Calculated properties

Crystal  Space group  Theory  Result
shandite Rh3Sn2S2  R-3m  r2SCAN+rVV10  cell volume per atom 17.5 Å3/atom
Ga<sub>3</sub>Mo<sub>3</sub>Nb<sub>2</sub>  P6<sub>3</sub>/mcm  r2SCAN  enthalpy of formation -0.04 eV/atom